DFT results

Formula & Space group & Theory & Remark & Highest zone-center phonon [cm⁻¹] \\
\hline
SiGeCl$_4$ & Pmn2$_1$ & rVV10 & without LO-TO splitting & 572 \\